crystal	symmetry	case	method	remark	¹⁷O CQ [MHz]
m-ZrO2	-	Nb at the Zr position, charge 0, spin 1/2, about C1 symmetry, nucleus: O with 1 Nb at 2.13 Å and 3 Zr at 2.16 to 2.27 Å, 2.13 Å from the atom with the most spin	DD-PBE0 on HSE06 geometries	the sign means little, as η is near 1	1.14
ordered Hf0.5Zr0.5O2	Pc, No. 7	N–N defect pair (N_O–N_O), polar orthorhombic phase, Hf and Zr in alternate (001) planes, charge +3, spin 1/2, on the O site with 2 Hf and 1 Zr at a mean 2.11 Å and the O site with 2 Hf and 2 Zr at a mean 2.19 Å, about C1 symmetry, nucleus: O with 2 Zr at 1.97 to 2.15 Å and 1 Hf at 2.09 Å, 3.07 Å from the atom with the most spin	DD-PBE0 on HSE06 geometries	the sign means little, as η is near 1	1.05